hexagonal Y4CuAu3Si4 [P63/mmc] by DFT-r2SCAN -> total magnetic moment per atom 0.0 Bohr magnetons per atom
Ac4Be3O9 [Aem2] by DFT-r2SCAN -> total magnetic moment per atom 0.0 Bohr magnetons per atom
spinel zinc rhodium oxide by DFT-r2SCAN -> total magnetic moment per atom 0.0 Bohr magnetons per atom
trigonal Zn3Ga4Ge6N14 [P3], ion: Cu, by: interstitial, directions: 1 by a search for hops corrected in HSE06 (with a learned potential, which alone relaxed some or all structures) -> E_m (Cu_i, lowest-barrier path, HSE06) 5.07 eV
LiZr2Ta3N6 [P63/mcm] by DFT-r2SCAN -> density 10.53 g/cm3, E_compound − E_competing phases -37 meV atom⁻¹, cohesive energy E_c 7.07 eV atom⁻¹, density of states at the Fermi level 0.01 per eV per atom
trigonal Hf2CS2 [P-3m1] by r2SCAN+rVV10 -> computed VBM–CBM gap 0.0 eV
orthorhombic NaNO3 (sodium nitrate) [Pnma] by r2SCAN+rVV10 -> enthalpy of formation -1.0 eV atom⁻¹ [measured: NaNO3 (R-3c): formation enthalpy -467.9 kJ/mol, or -0.9699 eV/atom (298 K)]
rhombohedral CoBO3 [R-3c] by r2SCAN+U -> enthalpy of formation -1.9 eV atom⁻¹
hexagonal NaBC [P63/mmc] by the study of doping limits (r2SCAN, against HSE06's band edges) -> E_F − E_V at the p-type doping limit -0.23 eV, E_CBM − E_pin for n-type doping 0.87 eV
cubic Ca6MgCu22 [Fm-3m] by BEEF-vdW -> density 5.65 g/cm3, E_compound − E_competing phases 18 meV atom⁻¹, density of states at the Fermi level 0.39 per eV per atom
Na23Sb7S32 [C2] by DFT-r2SCAN -> total magnetic moment per atom 0.0 Bohr magnetons per atom
NaCu4Cd2Ga5 [P4/mbm], (301) surface by DFT-r2SCAN -> γ_surf 0.7 J/m²
orthorhombic K4NaCuO3 [Immm] by DFT-HSE06 -> computed VBM–CBM gap 2.9 eV
Ba2Cr2Ti4O13 [C2/m] by DFT-HSE06 -> volume 12 Å³/atom
KTl2In3Te2Se4 [I4/mcm] by the study of doping limits (r2SCAN+rVV10, against HSE06's band edges) -> E_F − E_V at the p-type doping limit -0.47 eV, E_CBM − E_pin for n-type doping 0.22 eV
monoclinic CsRbMo3Tc3Sb3Se3 [P21/m] by DFT (LDA) -> shear modulus μ 17 GPa, Young's modulus E 44 GPa
Ba2Sb [I4/mmm], (100) surface by r2SCAN+rVV10 -> γ_surf 0.6 J/m²
trigonal MoGaAl(0001) [P3212] by RPBE -> RPBE adsorption energy of H -0.23 eV
tetragonal CoGa2N3(116) [P-4m2] by DFT-r2SCAN -> γ_surf 1.8 J/m²
rhombohedral MgTcSi62 [R3m] by DFT-r2SCAN -> total magnetic moment per atom 0.0 Bohr magnetons per atom
KGaO2 [I-42d], face: (0 0 1) by a learned potential, on slabs that it relaxed and DFT didn't -> weighted surface energy ⟨γ⟩ from the Wulff construction (slabs optimised with an ML potential, not with DFT) 1.15 J/m², Wulff area fraction of the main facet family from slabs relaxed with a machine-learning potential but not with DFT 49 %, equilibrium morphology flatness from MLFF-optimised slabs without DFT re-optimisation 1, elongation of the equilibrium crystal shape from slabs relaxed with a machine-learned potential rather than DFT 1.09, Wulff particle sphericity Ψ (surface slabs relaxed by a machine-learning force field, not DFT) 0.95, {001} contribution to the surface area of the equilibrium crystal shape (ECS), from slabs optimized with an ML potential rather than DFT 5 %
rhombohedral BeSO4 (beryllium sulphate) [R-3], scheme: MBD-FI, parts: layers by HSE06+TS (on r2SCAN+rVV10's structures) -> HSE06+TS exfoliation energy 15.6 meV Å⁻²
CoIrPd8 [Cmmm] by DFT-r2SCAN -> enthalpy of formation 0.0 eV atom⁻¹
Cu16Zn8Sn7AsPTe7Se24 [Cm] by HSEsol -> volume 24 Å³/atom